Simulation summary

Formula & System & Theory & Remark & Length of the new Ti-O bond in the product [Å] \\
\hline
(001) surface of monoclinic ZrO2, hydroxylated with 7.5 bridging OH per nm² & reaction O-Ti(OiPr)3* + H2O → O-Ti(OH)(OiPr)2* + iPrOH (co-reactant's ligand exchange; following O-H* + Ti(OiPr)4 → O-Ti(OiPr)3* + iPrOH; the grafted Ti is bonded to two O and one OH of the surface), 1.07 nm² cell & r2SCAN+rVV10 & - & 2.02 \\
OH-terminated anatase TiO2(001) with 4.7 terminal OH groups per nm² & reaction O-H* + Ti(OEt)4 → O-Ti(OEt)3* + EtOH (first ligand exchange), 1.28 nm² cell & r2SCAN+rVV10 & other bonds change too; the path is probably at a poor site & 1.90 \\